First-principles data

compound, space group, theory, result
Na2YSbTe4, P2/m, r²SCAN+rVV10, main component Vzz of the EFG tensor at Y -0.63 ×10²¹ V/m²; electric field gradient asymmetry η at the yttrium nucleus 0.71; main component Vzz of the EFG tensor at Sb 2.11 ×10²¹ V/m²; electric field gradient asymmetry η at the antimony nucleus 0.47; magnitude of CQ(Sb) 27.7 MHz; maximum antimony nuclear quadrupole resonance (NQR) frequency 8.00 MHz
AlTiVO6, P42nm, r2SCAN meta-GGA, band gap pressure coefficient -2.2 meV/GPa; calculated volume deformation potential of the band gap aV 0.48 eV; bulk modulus B 216 GPa
Ti2Ta4V, P-1, r2SCAN meta-GGA, occupation n_3d per Ti atom 2.9; occupied Ti 3d band center relative to the Fermi level -1.31 eV; occupation n_5d per Ta atom 4.1; occupied Ta 5d band center relative to the Fermi level -1.75 eV; occupation n_3d per V atom 3.9; occupied V 3d band center relative to the Fermi level -1.36 eV
TiNb2Pd, P4mm, r2SCAN meta-GGA, energy width ΔE of the hyperbolic window 0.00 eV; avg. Im ε_inter for λ from 800 to 2500 nm 62